{"formula": "MnIn", "sg": "P6/mmm, No. 191", "case": "+1% [11-20] uniaxial strain", "xc": "GGA-PBEsol", "volume [Å³/atom]": 18.9}